{"compound": "NbW2Mo8", "space_group": "C2/m", "method": "MACE-MPA-0 (machine-learned potential)", "V/N [Å³ per atom]": 16.0}
{"compound": "CaAuAs", "space_group": "P-62m", "method": "PBEsol", "V/N [Å³ per atom]": 20.4}
{"compound": "In4AlAs2Sb3", "space_group": "Imm2", "method": "B1WC", "theoretical E_g^dir [eV]": 0.428}
{"compound": "Mo2SSe3", "space_group": "P3m1", "system": "+3% biaxial strain in the (0001) plane, other dimensions held", "method": "r²SCAN+D3(BJ)", "remark": "without LO-TO splitting", "highest phonon wavenumber at q = 0 (without LO–TO splitting) [1/cm]": 424}